Simulation summary

Calculations on K$_{2}$CsAs (space group Fm-3m) with r2SCAN+rVV10 yield a density of 3.47 g cm⁻³, a formation energy with respect to competing phases of -8 meV per atom and an E$_{coh}$ per atom of 1.90 eV atom⁻¹.